| Compound | Symmetry | System | Method | Volume per atom [A^3/atom] |
|---|---|---|---|---|
| KRu2S6 | Fd-3m | at 8 gigapascals | CHGNet 0.3.0 (machine-learned potential) | 20 |
| TaNbC2 | P-6 | +2.25% uniaxial strain along [0001] | PET-OMat-S (machine-learned potential) | 12 |